Simulation summary

hexagonal Hf₂GaP (space group No. 194) by PBEsol → average volume per atom 18.6 Å^3/atom
LuCoH6 (space group R-3m), +1.5% biaxial strain in the (0001) plane by PBEsol+DMFT → calculated energy band gap 1.13 eV
rhombohedral CuZnSn₂O₆ (space group No. 146) by PBEsol (remark: without LO-TO splitting) → highest phonon wavenumber at q = 0 (without LO–TO splitting) 586 1/cm
tetragonal RhCo₂Al₃ (space group No. 123) by r2SCAN → calculated energy band gap 0.00 eV
Mo2Ga (space group I4/mmm) by LDA → D(E) averaged from about 0.2 eV below to about 0.2 eV above EF 0.827 states/eV per atom, mean Fermi velocity ⟨vF⟩ 3.371 10⁵ m/s
BaZnBO3F (space group P-6), +1% biaxial strain in the (11-20) plane by r2SCAN (remark: without LO-TO splitting) → highest phonon wavenumber at q = 0 (without LO–TO splitting) 1248 1/cm
monoclinic TaNi (space group No. 11) by PET-OMat-S (machine-learned potential) → average volume per atom 14.4 Å^3/atom
In2AlGaS6 (space group P1) by PBEsol (remark: doubtful) → harmonic average of the effective mass of holes over crystal directions 0.556 m0